Calculated properties

We ran GGA-PBEsol on monoclinic Al2 In1 N4 Y1 (space group P2/m, no. 10) and found that its hole mass (harmonic mean over directions) is 0.573 m_e.